DFT results

Calculations on rhombohedral Ti2Pt3Zn2 intermetallic in R-3m with DFT (r2SCAN) yield an electronic DOS at the Fermi energy of 0.49 per eV per atom.
With DFT (r2SCAN), we obtain for orthorhombic Ba2Ni3Ga5 intermetallic in Ibam an electronic DOS at the Fermi energy of 0.55 per eV per atom.